Computed values

Na3Ag3NiF8 (space group R-3m) was studied in HSE, where its calculated least direct gap equals 3.72 eV.
V6MnFe5 (space group Immm) was studied in r²SCAN, where its elastic constant (C44) equals 99.8 GPa, its elastic constant (C55) equals 93.6 GPa and its elastic constant (C66) equals 99.2 GPa.
Within r²SCAN, Hf6BBi2 (space group P-62m) is found to have a mean Bader basin volume (Hf) of 18.0 Å³, a mean Bader basin volume (B) of 16.1 Å³ and a mean Bader basin volume (Bi) of 30.5 Å³.
ScZrMnCo3 (space group R3m) was studied in r²SCAN, where its nearest neighbours (Mn–Co) equals 2.46 Å, its nearest neighbours (Sc–Co) equals 2.87 Å and its nearest neighbours (Zr–Co) equals 2.88 Å.